DFT results

formula	symmetry	system	theory	remark	energy of formation [eV]
tetragonal Sr₂Ir₄AlGe₃	P4̄m2	neutral germanium vacancy (V(Ge)) (4-fold site), 30-atom supercell, referenced to the pure elements	HSE06	doubtful: it includes the strain energy of another functional's geometry	2.78
Ba2ZnGa3Al4	P-4m2	neutral Al vacancy (site 2 of 3), 30-atom cell, from the pure elements	optPBE-vdW	doubtful: it includes the strain energy of another functional's geometry	0.89
tetragonal Ba₂Mg₄Sn₃Sb	P4̄m2	neutral antimony antisite on the magnesium site (Sb(Mg)) (site 1 of 3), 40-atom supercell, referenced to the pure elements	SevenNet-l3i5 (machine-learned potential)	-	0.80
orthorhombic RbCa₂Cl₅	Immm	neutral oxygen at an interstitial site (Oᵢ), 32-atom supercell, referenced to the pure elements	r2SCAN+D4	doubtful: it includes the strain energy of another functional's geometry	0.77
rhombohedral K₃Cu₃P₂	R3̄m	neutral potassium vacancy (V(K)) (14-fold site), 32-atom supercell, referenced to the pure elements	optB88-vdW	doubtful: it includes the strain energy of another functional's geometry	2.15
trigonal ordered CdS₀.₁₂₅Se₀.₈₇₅	P3m1	neutral selenium vacancy (V(Se)) (site 1 of 7), 48-atom supercell, referenced to the pure elements	HSE06	doubtful: it includes the strain energy of another functional's geometry	3.11
monoclinic Ca₃Ir₂B	C2/c	neutral boron vacancy (V(B)), 24-atom supercell, referenced to the pure elements	PBEsol	-	1.30
monoclinic Pb₃SnS₄	Pm	neutral sulfur vacancy (V(S)) (site 3 of 4), 32-atom supercell, referenced to the pure elements	optB88-vdW	doubtful: it includes the strain energy of another functional's geometry	2.42
monoclinic ordered In₀.₅Ga₀.₅Se₀.₇₅Te₀.₂₅	Cm	neutral tellurium vacancy (V(Te)), 48-atom supercell, referenced to the pure elements	HSE06+D3(BJ)	doubtful: it includes the strain energy of another functional's geometry	2.74
NiCu5Al4	Cm	neutral Al-on-Cu antisite (next to 6 Al, 4 Cu and 2 Ni), 30-atom cell, from the pure elements	LDA	doubtful: it includes the strain energy of another functional's geometry	0.05
monoclinic HfSbSe₄	C2/m	neutral antimony antisite on the hafnium site (Sb(Hf)), 36-atom supercell, referenced to the pure elements	r2SCAN+D3(BJ)-ATM	doubtful: it includes the strain energy of another functional's geometry	4.13
KScSeTe	R3m	neutral K vacancy, 28-atom cell, from the pure elements	MACE-MPA-0 (machine-learned potential)	-	1.65
Ba2CuN2	I4/mmm	neutral O interstitial, 25-atom cell, from the pure elements	HSE06	doubtful: it includes the strain energy of another functional's geometry	-1.63
trigonal Cd₅ZnSe₂Te₄	P3m1	neutral cadmium antisite on the zinc site (Cd(Zn)), 48-atom supercell, referenced to the pure elements	HSE06	-	-0.01
monoclinic Y₃Pt₂Zn₉	C2/m	neutral zinc vacancy (V(Zn)) (8-fold site), 28-atom supercell, referenced to the pure elements	PBEsol	doubtful: it relaxed to a cell whose proportions differ from the given one's by over 8%	1.42
trigonal Hf₂NiCu₃Ga₂	P3m1	neutral copper antisite on the gallium site (Cu(Ga)) (next to 6 Cu), 32-atom supercell, referenced to the pure elements	r²SCAN	-	0.95